Calculated properties

r2SCAN+rVV10 shifted to the HSE06 gap run on USc3Rb3Se8 in R-3m, #166 finished: refractive index perpendicular to the c axis at 589 nm = 2.72, c-axis refractive index at 589 nm = 2.23
r2SCAN+rVV10 shifted to the HSE06 gap run on PuLaK2Se4 in P2/m, #10 finished: refractive index (589 nm, nearly ⊥ ab plane) = 2.18, refractive index n at 4° from [100] (λ = 589 nm) = 2.41, RI at 589 nm (along b) = 2.50